Computed values

1. heavily bismuth-doped β-Ga2O3 (C2/m) with dopants occupying 8.33% of the gallium sites (3.2×10²¹ atoms/cm³), r2SCAN cell dimensions of the dopant-free crystal, periodic neutral dopants on 6-coordinate sites with O ligands, spin-orbit effects excluded: r2SCAN (remark: not checked against measurements) Bi p level centre in the conduction band, measured from the valence-band maximum 6.44 eV, bottom of the Bi p level in the conduction band (above the valence band edge) 5.77 eV, bismuth p band top in the conduction band above the valence band edge 7.39 eV, occupation of the Bi p-like state in the conduction band 0.0 %, share on Bi of the Bi p level in the conduction band 29 %